Relaxed structures from a DFT study of CF3CCHC(CF2)O adsorbed on Al/Cu-terminated θ-CuAl2(101)

They can include metastable forms and reference structures, such as a clean host or a free molecule. Learned potentials proposed many of the starting structures, and made any amorphous part.

A slab (Al64C5Cu32F5HO), relaxed in rev-vdW-DF2 with the first 40 atoms held:
108
Lattice="14.366 0 0 -5.9777 13.0633 0 0 0 22.5" pbc="T T F"
Al 4.841 0.175 6
Al 9.481 1.808 6
Al -0.245 3.441 6
Al 4.395 5.074 6
Al 9.035 6.707 6
Al -0.691 8.339 6
Al 3.949 9.972 6
Al 8.589 11.605 6
Cu 0.677 1.055 6.348
Cu 5.317 2.688 6.348
Cu 9.958 4.321 6.348
Cu 0.232 5.954 6.348
Cu 4.872 7.587 6.348
Cu 9.512 9.22 6.348
Cu -0.214 10.852 6.348
Cu 4.426 12.485 6.348
Al 12.49 0.901 6.696
Al 2.764 2.534 6.696
Al 7.404 4.167 6.696
Al -2.322 5.8 6.696
Al 2.318 7.433 6.696
Al 6.958 9.066 6.696
Al -2.768 10.699 6.696
Al 1.872 12.332 6.696
Al 7.045 1.556 7.896
Al 11.685 3.189 7.896
Al 1.959 4.822 7.896
Al 6.599 6.455 7.896
Al -3.127 8.088 7.896
Al 1.513 9.721 7.896
Al 6.153 11.353 7.896
Al -3.573 12.986 7.896
Cu 4.492 1.402 8.244
Cu 9.132 3.035 8.244
Cu -0.594 4.668 8.244
Cu 4.046 6.301 8.244
Cu 8.686 7.934 8.244
Cu -1.04 9.567 8.244
Cu 3.6 11.2 8.244
Cu 8.24 12.833 8.244
Al 10.057 0.646 8.572
Al 0.37 2.27 8.624
Al 4.928 3.922 8.611
Al 9.596 5.545 8.577
Al -0.133 7.169 8.624
Al 4.501 8.809 8.586
Al 9.105 10.44 8.568
Al -0.605 12.076 8.613
Al 2.305 7.425 9.721
Al -2.8 10.606 9.717
Al 12.479 0.839 9.771
Al 2.787 2.536 9.847
Al 7.36 4.132 9.76
Al -2.338 5.737 9.758
Al 6.914 8.996 9.759
Al 1.861 12.312 9.758
Cu 8.287 1.731 10.113
Cu -1.459 3.347 10.123
Cu 7.845 6.63 10.148
Cu 2.735 9.934 10.131
Cu 3.637 0.122 10.198
Cu 3.184 5.006 10.212
Cu -1.881 8.246 10.15
Cu 7.338 11.497 10.156
Al 5.76 1.539 10.46
Al 10.379 3.145 10.489
Al 0.611 4.859 10.506
Al 5.303 6.285 10.55
Al 9.943 8.029 10.503
Al 0.173 9.737 10.502
Al 4.798 11.347 10.53
Al -4.938 12.827 10.467
Al 0.139 2.166 11.597
Al 9.62 5.475 11.62
Al 4.426 8.734 11.615
Al 9.918 0.595 11.709
Al -0.143 7.162 11.713
Al 9.03 10.297 11.676
Al -0.672 12.041 11.69
Cu -3.209 11.652 11.939
Cu 7.397 0.428 12.042
Cu 12.028 1.965 12.035
Cu -2.676 6.85 12.038
Cu 1.881 8.607 11.99
Cu 6.506 10.13 12.04
Cu 2.116 3.661 12.05
Cu 7.19 5.303 12.079
Al 2.541 1.093 12.218
Al 7.718 2.936 12.329
Al 12.129 4.464 12.348
Al 2.701 6.35 12.286
Al 6.966 7.753 12.372
Al -2.761 9.324 12.359
Al 1.861 11.087 12.353
Al 6.47 12.641 12.374
Al 5.185 4.905 13.18
O 4.775 3.17 13.532
C 3.518 3.068 13.963
C 3.437 5.539 13.956
C 3.022 1.657 14.133
C 2.738 4.213 14.129
H 1.791 4.136 14.672
F 3.984 0.895 14.762
F 1.896 1.646 14.943
F 4.085 7.579 14.971
C 3.425 6.395 15.172
F 2.164 6.727 15.598
F 4.028 5.802 16.253

A slab (Al64C5Cu32F5HO), relaxed in rev-vdW-DF2 with the first 40 atoms held:
108
Lattice="14.366 0 0 -5.9777 13.0633 0 0 0 22.5" pbc="T T F"
Al 4.841 0.175 6
Al 9.481 1.808 6
Al -0.245 3.441 6
Al 4.395 5.074 6
Al 9.035 6.707 6
Al -0.691 8.339 6
Al 3.949 9.972 6
Al 8.589 11.605 6
Cu 0.677 1.055 6.348
Cu 5.317 2.688 6.348
Cu 9.958 4.321 6.348
Cu 0.232 5.954 6.348
Cu 4.872 7.587 6.348
Cu 9.512 9.22 6.348
Cu -0.214 10.852 6.348
Cu 4.426 12.485 6.348
Al 12.49 0.901 6.696
Al 2.764 2.534 6.696
Al 7.404 4.167 6.696
Al -2.322 5.8 6.696
Al 2.318 7.433 6.696
Al 6.958 9.066 6.696
Al -2.768 10.699 6.696
Al 1.872 12.332 6.696
Al 7.045 1.556 7.896
Al 11.685 3.189 7.896
Al 1.959 4.822 7.896
Al 6.599 6.455 7.896
Al -3.127 8.088 7.896
Al 1.513 9.721 7.896
Al 6.153 11.353 7.896
Al -3.573 12.986 7.896
Cu 4.492 1.402 8.244
Cu 9.132 3.035 8.244
Cu -0.594 4.668 8.244
Cu 4.046 6.301 8.244
Cu 8.686 7.934 8.244
Cu -1.04 9.567 8.244
Cu 3.6 11.2 8.244
Cu 8.24 12.833 8.244
Al 10.042 0.636 8.598
Al 0.297 2.264 8.591
Al 4.938 3.919 8.586
Al 9.583 5.541 8.563
Al -0.164 7.193 8.616
Al 4.506 8.793 8.633
Al 9.146 10.442 8.576
Al -0.593 12.069 8.592
Al 2.745 2.517 9.748
Al 7.383 4.101 9.721
Al -2.839 10.673 9.743
Al 12.493 0.827 9.77
Al -2.35 5.74 9.787
Al 2.291 7.389 9.768
Al 6.938 9.032 9.766
Al 1.839 12.269 9.76
Cu 3.642 0.128 10.118
Cu 8.263 1.699 10.142
Cu -1.45 3.339 10.127
Cu 7.436 11.511 10.137
Cu 3.175 5.017 10.154
Cu 7.835 6.647 10.186
Cu -1.939 8.29 10.236
Cu 2.733 9.889 10.155
Al 1.079 0.008 10.455
Al 5.72 1.538 10.498
Al 10.404 3.019 10.478
Al 0.613 4.816 10.517
Al 9.963 7.982 10.502
Al 0.2 9.7 10.494
Al 4.835 11.324 10.494
Al 5.285 6.458 10.553
Al 9.508 5.292 11.499
Al 4.855 3.835 11.643
Al 9.941 0.541 11.684
Al 0.222 2.265 11.707
Al -0.237 7.109 11.67
Al 4.47 8.759 11.705
Al -0.675 12.094 11.718
Cu 7.418 0.33 12.039
Cu 12.09 1.922 12.039
Cu 2.324 3.653 12.033
Cu 7 5.179 11.966
Cu 1.9 8.526 12.048
Cu 6.506 10.203 12
Cu -3.255 11.921 11.974
Cu -2.859 6.735 12.073
Al 9.009 10.68 12.095
Al 2.82 1.301 12.341
Al 12.079 4.395 12.334
Al 7.445 8.003 12.349
O 9.402 8.737 12.252
Al -2.052 9.802 12.264
Al 7.385 2.806 12.371
Al 2.305 6.144 12.367
Al 1.943 11.029 12.363
Al 6.516 12.628 12.374
C 10.268 7.988 13.236
C -3.037 8.908 13.815
C 8.068 7.142 14
C 9.414 7.296 14.18
F 6.117 5.917 14.56
F -2.231 8.142 14.657
F -3.65 9.845 14.678
C 7.258 6.504 15.069
H 9.933 6.886 15.056
F 7.908 5.528 15.762
F 6.821 7.409 15.99

A slab (Al64C5Cu32F5HO), relaxed in rev-vdW-DF2 with the first 40 atoms held:
108
Lattice="14.366 0 0 -5.9777 13.0633 0 0 0 22.5" pbc="T T F"
Al 4.841 0.175 6
Al 9.481 1.808 6
Al -0.245 3.441 6
Al 4.395 5.074 6
Al 9.035 6.707 6
Al -0.691 8.339 6
Al 3.949 9.972 6
Al 8.589 11.605 6
Cu 0.677 1.055 6.348
Cu 5.317 2.688 6.348
Cu 9.958 4.321 6.348
Cu 0.232 5.954 6.348
Cu 4.872 7.587 6.348
Cu 9.512 9.22 6.348
Cu -0.214 10.852 6.348
Cu 4.426 12.485 6.348
Al 12.49 0.901 6.696
Al 2.764 2.534 6.696
Al 7.404 4.167 6.696
Al -2.322 5.8 6.696
Al 2.318 7.433 6.696
Al 6.958 9.066 6.696
Al -2.768 10.699 6.696
Al 1.872 12.332 6.696
Al 7.045 1.556 7.896
Al 11.685 3.189 7.896
Al 1.959 4.822 7.896
Al 6.599 6.455 7.896
Al -3.127 8.088 7.896
Al 1.513 9.721 7.896
Al 6.153 11.353 7.896
Al -3.573 12.986 7.896
Cu 4.492 1.402 8.244
Cu 9.132 3.035 8.244
Cu -0.594 4.668 8.244
Cu 4.046 6.301 8.244
Cu 8.686 7.934 8.244
Cu -1.04 9.567 8.244
Cu 3.6 11.2 8.244
Cu 8.24 12.833 8.244
Al 10.023 0.653 8.592
Al 0.286 2.285 8.581
Al 4.963 3.905 8.623
Al 9.611 5.541 8.614
Al -0.139 7.184 8.583
Al 4.495 8.806 8.597
Al 9.143 10.428 8.582
Al -0.572 12.074 8.599
Al 12.45 0.86 9.807
Al 2.726 2.473 9.755
Al 7.415 4.127 9.768
Al -2.312 5.772 9.759
Al 2.298 7.374 9.763
Al 6.932 9.024 9.757
Al -2.791 10.644 9.759
Al 1.887 12.274 9.774
Cu 3.623 0.089 10.149
Cu 3.176 4.99 10.14
Cu 7.819 6.648 10.12
Cu -1.902 8.263 10.148
Cu 2.74 9.887 10.145
Cu 7.372 11.51 10.108
Cu 8.276 1.732 10.24
Cu -1.47 3.385 10.193
Al 5.681 1.533 10.528
Al 10.352 3.119 10.492
Al 0.614 4.789 10.531
Al 5.251 6.475 10.487
Al 9.915 8.063 10.492
Al 0.191 9.658 10.484
Al -4.907 12.939 10.505
Al 4.792 11.384 10.574
Al 0.282 2.213 11.603
Al 4.843 3.901 11.688
Al 9.455 5.496 11.66
Al -0.241 7.102 11.685
Al 4.425 8.777 11.662
Al 9.047 10.373 11.668
Al -0.729 11.933 11.66
Al 10.001 0.602 11.78
Cu 7.313 0.25 11.978
Cu 2.356 3.601 12.025
Cu 6.929 5.312 11.979
Cu -2.774 6.897 12.023
Cu 1.893 8.473 12.028
Cu 6.536 10.144 12.028
Cu -3.228 11.771 12.034
Cu 12.163 1.941 12.113
Al 7.303 2.924 12.332
Al 6.692 12.626 12.329
Al 2.772 1.211 12.364
Al 11.911 4.503 12.366
Al 2.292 6.094 12.353
Al 6.957 7.766 12.36
Al -2.758 9.395 12.36
Al 1.779 10.93 12.377
O 9.492 0.917 13.466
C 11.717 3.037 13.757
C 9.356 2.113 14.062
C 7.919 2.44 14.287
C 10.345 3.038 14.281
F -0.351 3.403 14.301
F 7.209 1.388 14.842
C 12.762 3.106 14.817
H 10.053 3.86 14.946
F 7.731 3.521 15.115
F 12.918 1.937 15.506
F -1.84 4.066 15.764

A slab (Al64C5Cu32F5HO), relaxed in rev-vdW-DF2 with the first 40 atoms held:
108
Lattice="14.366 0 0 -5.9777 13.0633 0 0 0 22.5" pbc="T T F"
Al 4.841 0.175 6
Al 9.481 1.808 6
Al -0.245 3.441 6
Al 4.395 5.074 6
Al 9.035 6.707 6
Al -0.691 8.339 6
Al 3.949 9.972 6
Al 8.589 11.605 6
Cu 0.677 1.055 6.348
Cu 5.317 2.688 6.348
Cu 9.958 4.321 6.348
Cu 0.232 5.954 6.348
Cu 4.872 7.587 6.348
Cu 9.512 9.22 6.348
Cu -0.214 10.852 6.348
Cu 4.426 12.485 6.348
Al 12.49 0.901 6.696
Al 2.764 2.534 6.696
Al 7.404 4.167 6.696
Al -2.322 5.8 6.696
Al 2.318 7.433 6.696
Al 6.958 9.066 6.696
Al -2.768 10.699 6.696
Al 1.872 12.332 6.696
Al 7.045 1.556 7.896
Al 11.685 3.189 7.896
Al 1.959 4.822 7.896
Al 6.599 6.455 7.896
Al -3.127 8.088 7.896
Al 1.513 9.721 7.896
Al 6.153 11.353 7.896
Al -3.573 12.986 7.896
Cu 4.492 1.402 8.244
Cu 9.132 3.035 8.244
Cu -0.594 4.668 8.244
Cu 4.046 6.301 8.244
Cu 8.686 7.934 8.244
Cu -1.04 9.567 8.244
Cu 3.6 11.2 8.244
Cu 8.24 12.833 8.244
Al 10.072 0.634 8.643
Al 0.307 2.274 8.578
Al 4.944 3.91 8.594
Al 9.608 5.543 8.596
Al -0.193 7.18 8.597
Al 4.494 8.818 8.587
Al 9.123 10.425 8.561
Al -0.605 12.087 8.619
Al 2.679 2.514 9.746
Al 2.274 7.42 9.733
Al 6.957 8.997 9.727
Al 7.378 4.109 9.754
Al -2.33 5.719 9.792
Al -2.773 10.613 9.754
Al 1.847 12.296 9.756
Al 12.517 0.828 9.854
Cu 8.283 1.726 10.146
Cu 3.198 5.042 10.105
Cu 7.83 6.604 10.139
Cu 2.704 9.906 10.138
Cu 3.614 0.143 10.245
Cu -1.386 3.326 10.172
Cu -1.971 8.264 10.166
Cu 7.377 11.517 10.25
Al -4.759 12.548 10.364
Al 5.76 1.55 10.489
Al 10.396 3.121 10.5
Al 0.635 4.943 10.455
Al 5.29 6.415 10.484
Al 0.136 9.72 10.528
Al 4.794 11.373 10.536
Al 9.815 8.114 10.595
Al 10.011 0.58 11.747
Al 4.889 3.928 11.691
Al 9.507 5.436 11.654
Al -0.267 7.168 11.713
Al 4.296 8.639 11.658
Al -0.616 12.043 11.669
Cu 6.345 9.98 11.892
Cu 12.058 1.979 12.046
Cu 2.325 3.791 11.959
Cu 6.99 5.22 12.034
Cu -2.773 6.83 12.043
Cu 1.811 8.563 12.036
Cu -3.146 11.664 12.044
Cu 7.461 0.378 12.053
Al 0.227 2.598 12.088
Al 8.875 10.39 12.119
Al 3.512 1.632 12.247
Al 2.389 6.228 12.342
Al 7.545 2.877 12.364
Al 12.051 4.457 12.385
Al 6.951 7.678 12.366
Al -2.855 9.301 12.396
Al 1.911 11.054 12.351
Al 7.263 12.887 12.508
O 0.493 0.903 12.846
C 1.399 0.286 13.712
C 8.138 11.545 13.762
C 2.657 1.034 14.018
C -4.968 12.146 14.215
F 6.134 10.468 14.449
F 3.469 0.227 14.805
F 2.342 2.143 14.818
C 7.401 10.853 14.848
H -4.334 11.662 14.964
F 8.009 9.712 15.309
F 7.211 11.634 15.951

A slab (Al64C5Cu32F5HO), relaxed in rev-vdW-DF2 with the first 40 atoms held:
108
Lattice="14.366 0 0 -5.9777 13.0633 0 0 0 22.5" pbc="T T F"
Al 4.841 0.175 6
Al 9.481 1.808 6
Al -0.245 3.441 6
Al 4.395 5.074 6
Al 9.035 6.707 6
Al -0.691 8.339 6
Al 3.949 9.972 6
Al 8.589 11.605 6
Cu 0.677 1.055 6.348
Cu 5.317 2.688 6.348
Cu 9.958 4.321 6.348
Cu 0.232 5.954 6.348
Cu 4.872 7.587 6.348
Cu 9.512 9.22 6.348
Cu -0.214 10.852 6.348
Cu 4.426 12.485 6.348
Al 12.49 0.901 6.696
Al 2.764 2.534 6.696
Al 7.404 4.167 6.696
Al -2.322 5.8 6.696
Al 2.318 7.433 6.696
Al 6.958 9.066 6.696
Al -2.768 10.699 6.696
Al 1.872 12.332 6.696
Al 7.045 1.556 7.896
Al 11.685 3.189 7.896
Al 1.959 4.822 7.896
Al 6.599 6.455 7.896
Al -3.127 8.088 7.896
Al 1.513 9.721 7.896
Al 6.153 11.353 7.896
Al -3.573 12.986 7.896
Cu 4.492 1.402 8.244
Cu 9.132 3.035 8.244
Cu -0.594 4.668 8.244
Cu 4.046 6.301 8.244
Cu 8.686 7.934 8.244
Cu -1.04 9.567 8.244
Cu 3.6 11.2 8.244
Cu 8.24 12.833 8.244
Al 10.022 0.641 8.567
Al 0.319 2.272 8.612
Al 4.917 3.926 8.584
Al 9.616 5.54 8.625
Al -0.127 7.176 8.593
Al 4.508 8.803 8.587
Al 9.153 10.445 8.595
Al -0.601 12.07 8.592
Al 12.466 0.833 9.713
Al 7.366 4.119 9.739
Al 2.75 2.488 9.832
Al -2.32 5.762 9.771
Al 2.275 7.412 9.759
Al 6.938 9.017 9.762
Al -2.78 10.638 9.767
Al 1.854 12.296 9.753
Cu 3.627 0.088 10.14
Cu 8.256 1.726 10.143
Cu 7.805 6.632 10.135
Cu -1.854 8.251 10.144
Cu 2.764 9.908 10.133
Cu 7.379 11.519 10.147
Cu -1.439 3.376 10.195
Cu 3.133 5.036 10.193
Al 0.224 9.804 10.446
Al 5.716 1.51 10.507
Al 10.327 3.099 10.488
Al 5.245 6.438 10.523
Al 9.874 8.137 10.463
Al 4.837 11.305 10.507
Al -4.889 12.939 10.487
Al 0.67 4.708 10.607
Al 0.245 2.147 11.635
Al 4.938 3.848 11.561
Al 9.923 0.528 11.663
Al 9.444 5.501 11.659
Al 4.412 8.766 11.717
Al 9.052 10.412 11.696
Al -0.663 12.041 11.69
Cu 12.033 1.891 11.943
Cu 7.412 0.374 12.041
Cu 6.983 5.251 12.012
Cu -2.89 6.956 11.952
Al -0.289 7.543 11.999
Cu 1.891 8.633 12.027
Cu 6.535 10.128 12.039
Cu -3.181 11.756 12.033
Cu 2.496 3.551 12.152
Al 11.841 4.458 12.232
O 0.189 5.732 12.225
Al 7.423 2.87 12.35
Al 2.735 1.144 12.385
Al 2.741 6.37 12.354
Al 6.973 7.749 12.354
Al -2.775 9.396 12.353
Al 1.94 11.086 12.359
Al 6.505 12.616 12.358
C 0.017 5.085 13.482
C 2.482 4.947 13.722
C -1.385 4.862 13.899
C 1.132 4.715 14.167
F 4.773 4.973 14.36
F -1.9 6.042 14.517
C 3.487 4.756 14.802
F -1.433 3.906 14.896
H 0.957 4.204 15.121
F 3.484 3.506 15.36
F 3.308 5.623 15.847
